DFT results

Ga5Al3N8 (space group P3m1) by r²SCAN+rVV10 → hole mass (harmonic mean over directions) 0.804 m_e
ordered Ba₀.₅Sr₀.₅TiO₃ (space group No. 107), +3% [100] uniaxial strain by GLLB-SC (remark: doubtful) → hole mass (harmonic mean over directions) 1.294 m_e
Al2InGaO6 (space group P-6m2) by PBEsol (remark: doubtful) → hole mass (harmonic mean over directions) 1.831 m_e
Na2TaNbO6 (space group R3), -1.5% biaxial strain in the (0001) plane by AM05 (remark: doubtful) → hole mass (harmonic mean over directions) 2.496 m_e
LaSnAlTiO6 (space group F-43m), -1.2% uniaxial strain along [001] by PBE (remark: doubtful) → hole mass (harmonic mean over directions) 0.625 m_e
ordered W₀.₂₅Mo₀.₇₅S₂ (space group No. 187) by PBE+D3(BJ) → hole mass (harmonic mean over directions) 0.722 m_e
ordered Hf₀.₂₅Zr₀.₂₅Ti₀.₅O₂ (space group No. 47), +2% equibiaxial strain in (001) by PBE → hole mass (harmonic mean over directions) 2.363 m_e, energy relative to the unstrained cell 15.03 meV/atom, mean in-plane stress, positive in tension 9.733 GPa
hafnia (HfO₂) (space group No. 12) by GLLB-SC (remark: doubtful) → hole mass (harmonic mean over directions) 6.176 m_e
ordered HfSn₀.₅Si₀.₅O₄ (space group No. 119) by mBJ (remark: doubtful) → hole mass (harmonic mean over directions) 4.707 m_e
In₂BAlN₄ (space group No. 82), -1% equibiaxial strain in (001) by PBEsol → hole mass (harmonic mean over directions) 1.125 m_e, energy relative to the unstrained cell 1.837 meV/atom, mean in-plane stress, positive in tension -2.585 GPa
Sr2ZrSnO6 (space group I4/m) by PBEsol (remark: doubtful) → hole mass (harmonic mean over directions) 2.325 m_e
elpasolite Rb₂KInF₆, +2.4% equibiaxial strain in (001) by r2SCAN → hole mass (harmonic mean over directions) 2.353 m_e, energy relative to the unstrained cell 4.882 meV/atom, mean in-plane stress, positive in tension 2.001 GPa
carbon dioxide (CO₂) (space group No. 180) by r2SCAN (remark: doubtful) → hole mass (harmonic mean over directions) 1.657 m_e
Sc₂Ge₂Te₅ (space group No. 164), -1% equibiaxial strain in (112̄0) by rev-vdW-DF2 (remark: doubtful) → hole mass (harmonic mean over directions) 0.772 m_e
ordered In₀.₅Ga₀.₅N (space group No. 166) by PBE (remark: doubtful: the gap is so narrow that the bands may be inverted) → hole mass (harmonic mean over directions) 0.641 m_e
tantala (Ta₂O₅) (space group No. 8), +0.8% [001] uniaxial strain by PBE → hole mass (harmonic mean over directions) 2.272 m_e, energy relative to the unstrained cell 0.665 meV/atom, uniaxial stress, positive in tension 2.207 GPa
ordered Mg₀.₅Zn₀.₅Te (space group No. 156), -2.4% equibiaxial strain in (0001) by GLLB-SC → hole mass (harmonic mean over directions) 0.363 m_e
lithium manganese arsenate (LiMnAsO₄) (space group No. 82), -1.6% [001] uniaxial strain by PBE (remark: doubtful) → hole mass (harmonic mean over directions) 9.033 m_e
Cs₂LiInCl₆ (space group No. 123), +1.6% equibiaxial strain in (001) by PBE → hole mass (harmonic mean over directions) 1.984 m_e, energy relative to the unstrained cell 2.113 meV/atom, mean in-plane stress, positive in tension 0.711 GPa
W₂MoO₉ (space group No. 65), -2.4% [010] uniaxial strain by PBEsol (remark: doubtful: the gap is so narrow that the bands may be inverted) → hole mass (harmonic mean over directions) 1.859 m_e
yttrium orthoaluminate (YAlO₃) (space group No. 140) by PBE (remark: doubtful) → hole mass (harmonic mean over directions) 2.067 m_e
ordered Hf₀.₅Ti₀.₅O₂ (space group No. 30), -2.4% equibiaxial strain in (001) by PBE (remark: doubtful) → hole mass (harmonic mean over directions) 1.355 m_e
B₂Nb₂SO₇ (space group No. 8), -3% biaxial strain parallel to (010), zero out-of-plane strain by PBEsol → hole mass (harmonic mean over directions) 1.262 m_e, energy relative to the unstrained cell 31.05 meV/atom, mean in-plane stress, positive in tension -17.21 GPa
Zn5S3Se2 (space group R3m), at 1 GPa by PBEsol+D3(BJ) → hole mass (harmonic mean over directions) 0.358 m_e